isolated Cu atom adsorbed on Ru(0001) covered by two pseudomorphic Pd overlayers by RPBE (remark: the same calculation in r2SCAN+rVV10 missed its lab check on metal adatoms; the added element's arrangement is assumed) → adsorption energy relative to the free atom (negative = bound) -2.366 eV